Simulation summary

1. Cs2TaI6 (Fm-3m): r²SCAN+rVV10 μ_0M_s 0.031 T
2. Sc4PCl6 (Pbam): r²SCAN+rVV10 Sc–P nearest-neighbor distance 2.46 Å, Sc–Cl nearest-neighbor distance 2.58 Å